With r2SCAN, we obtain for a (210)-oriented Sc2MgSi2 surface (P4/mbm) a surface energy of 1.6 J/m².

With r2SCAN+rVV10, we obtain for the (130) surface of LaY2Te4 (Cmcm) a surface energy of 0.6 J/m².

With r2SCAN+rVV10, we obtain for the (201) surface of LiSbS (P4/nmm) a surface energy of 0.4 J/m².

Calculations on the (312) surface of ZnSiBi2 (I-42d) with r2SCAN+rVV10 yield a surface energy of 0.6 J/m².

Calculations on a (101)-oriented BaAg2Te2 surface (Pnma) with r2SCAN yield a surface energy of 0.4 J/m².

Calculations on a (001)-oriented manganese tellurite surface (Pnma) with r2SCAN+U yield a surface energy of 0.3 J/m².

With r2SCAN+rVV10, we obtain for a (011)-oriented orthorhombic barium chloride surface (Pnma) a surface energy of 0.4 J/m².

Calculations on a (110)-oriented Ga4SnSb2Se surface (I-42m) with r2SCAN+rVV10 yield a surface energy of 0.7 J/m².